Computed values

Compound, Space group, System, Theory, Remark, Result
Ga3Al2Bi2Sb3, C2, -, r²SCAN+D4, -, volume 29.9 Å³/atom
SrNiGa3, I4mm, -, SCAN, -, energy of formation -0.49 eV/atom
V3NbN4, I4/mmm, -, PBEsol, -, density of states within about 0.2 eV of the Fermi level 0.780 states/eV per atom
ordered Cd₀.₂₅Zn₀.₇₅S₀.₇₅Se₀.₂₅, "R3m, #160", +3% shear strain between [0001] and [11-20], SCAN, -, computed smallest direct gap 1.663 eV
ordered RbLaS₀.₅Se₁.₅, "P3m1, #156", -, r2SCAN, -, computed smallest direct gap 2.979 eV
BaZn, "Pm3̄m, #221", -, BLYP, doubtful: it relaxed to a cell whose proportions differ from the given one's by over 8%, "density of states within about 0.2 eV of the Fermi level 0.686 states/eV per atom; mean Fermi velocity 6.776 10⁵ m/s; Drude plasma energy (mean over directions) 5.233 eV; Drude plasma energy (in the basal plane) 5.213 eV; Drude plasma energy (along c) 5.272 eV; resistivity times mean free path, ρλ (mean over directions) 13.32 10⁻¹⁶ Ω m²"
Pd9InSb2, P-3m1, +6.75% shear strain between [0001] and [1-100], r2SCAN, -, mean distance to the nearest neighbour 2.781 Å; shortest distance from Sb to its first shell of neighbours 2.769 Å; longest distance from Sb to its first shell of neighbours 3.018 Å
Zr2WC2, R3m, on the lattice of Ti2WC2, PBEsol, -, "density of states within about 0.2 eV of the Fermi level 0.506 states/eV per atom; Drude plasma energy (mean over directions) 3.286 eV; Drude plasma energy (in the basal plane) 3.478 eV; Drude plasma energy (along c) 2.862 eV; resistivity times mean free path, ρλ (mean over directions) 14.55 10⁻¹⁶ Ω m²; resistivity times mean free path, ρλ (in the basal plane) 12.97 10⁻¹⁶ Ω m²"